Simulation summary

We ran HSE06-D3(BJ) on r2SCAN+rVV10 geometries on a heterobilayer of SnSSe over ZrSe<sub>2</sub>, stacked AbC BaC, with atomic planes Se, Sn, S from the bottom up in the upper layer (sites lettered from the bottom, anions in capitals, strained to a common lattice) (remark: not checked against measurements; sensitive to the layer spacing, which this method didn't relax) and found that its total energy relative to the AbC AcB stacking is 24.53 meV per unit cell.
We ran r2SCAN+rVV10 on an antiparallel bilayer of CdI2-type ZnBr2 on SnS2 with its upper layer shifted 7/12 of the cell's long diagonal from AbC CbA stacking (sites lettered from the bottom, anions in capitals, strained to a common lattice, AbC AcB is at 1/3) (remark: not checked against measurements) and found that its total energy relative to the AbC AcB stacking is 7.72 meV per unit cell, its interlayer distance between facing atomic planes is 3.269 Å and its electrostatic potential difference (vacuum above minus vacuum below) is 83.9 mV.
We ran r2SCAN+rVV10 on an antiparallel bilayer of CdCl2 on ZrSe2 with its upper layer shifted 5/6 of the cell's long diagonal from AbC CbA stacking (sites lettered from the bottom, anions in capitals, strained to a common lattice, AbC AcB is at 1/3) (remark: not checked against measurements) and found that its total energy relative to the AbC AcB stacking is 44.15 meV per unit cell, its interlayer distance between facing atomic planes is 3.460 Å and its electrostatic potential difference (vacuum above minus vacuum below) is 68.4 mV.
We ran optB86b-vdW on a bilayer of SnSSe (Se-Sn-S from the bottom) on SnS2 in AbC BaC stacking (sites lettered from the bottom, anions in capitals, strained to a common lattice) (remark: not checked against measurements; sensitive to the choice of valence shells) and found that its total energy relative to the AbC AcB stacking is 3.00 meV per unit cell and its interlayer distance between facing atomic planes is 3.003 Å.
When a bilayer of HfSSe (Se-Hf-S from the bottom) on HfSSe (S-Hf-Se from the bottom) midway between AbC AcB and AbC BaC stacking (sites lettered from the bottom, anions in capitals) is calculated with r2SCAN+rVV10 (remark: not checked against measurements), the total energy relative to the AbC AcB stacking is 12.86 meV per unit cell and the interlayer distance between facing atomic planes is 3.298 Å.
We ran r2SCAN+rVV10 on an antiparallel CdBr<sub>2</sub> bilayer with the upper layer translated 1/6 of the way along the long cell diagonal, starting from AbC CbA stacking (sites lettered from the bottom, anions in capitals, AbC AcB is at 1/3) (remark: not checked against measurements) and found that its total energy relative to the AbC AcB stacking is 40.32 meV per unit cell, its interlayer distance between facing atomic planes is 3.583 Å and its electrostatic potential difference (vacuum above minus vacuum below) is -0.9 mV.